| crystal | space group | case | observed | functional | remark | result |
|---|---|---|---|---|---|---|
| ordered Hf0.5Ti0.5O2 (110) surface | C2/m, monoclinic | slab thickness = 7.2 Å | - | DFT-PBEsol | - | electron affinity (EA) 3.93 eV |
| Si2GeSn | Cm | - | - | DFT-PBE | doubtful: it includes the strain energy of another functional's geometry | E_f 0.11 eV per atom |
| LaScTa2O8 | Cm, monoclinic | - | - | RPBE | doubtful: it includes the strain energy of another functional's geometry | E_f -2.99 eV per atom |
| 4H-SiC (10-10) surface | - | hydrogen-terminated film, 5.3 Å thick | bulk SiC (4H, P63mc): band gap = 3.1 eV (298 K) | PBE+D3(BJ) | - | computed band gap 3.16 eV |
| InGaAlP3 | Imm2, orthorhombic | - | - | HSE06@PBE | - | computed band gap 2.22 eV |
| ScBiO2Se | Cmcm | - | - | DFT-PBE | - | highest zone-center phonon frequency of the computed cell 603.7 cm⁻¹ |
| TiCoNiAl | P4mm, tetragonal | W incorporated on the Ti sublattice, x_W = 25% | - | optB88-vdW | - | density of states N(E) averaged over approximately E_F ± 0.4 eV 0.811 states/eV per atom |
| Li3TlTe3 | Pm-3m, cubic | neutral Tl vacancy defect, 28-atom supercell, referenced to the pure elements | - | PET-OMAD-S (machine-learned potential) | - | E_form 1.41 eV |
| beta-Zn2V2O7 (110) surface | - | slab thickness = 15.1 Å | - | LDA+U | - | VBM depth below vacuum 7.66 eV |
| Hf4Ti3N7 | R-3m | - | - | RPBE | doubtful: it includes the strain energy of another functional's geometry | E_f -1.69 eV per atom |
| HfVO4 | I-4m2, tetragonal | - | - | AM05 | - | net spin moment 0.16 μ_B/atom |
| PbICl | - | sheet | - | revPBE | - | mean 2D Young's modulus 13.78 N/m |